{"compound": "RuAl(110)-supported Co_5 cluster (bare support)", "system": "unreacted with the surface", "method": "PBEsol", "remark": "the same calculation in r2SCAN+rVV10 missed its lab check", "energy difference between heaped or upright and flat-lying structures (former minus latter) [eV]": 0.74}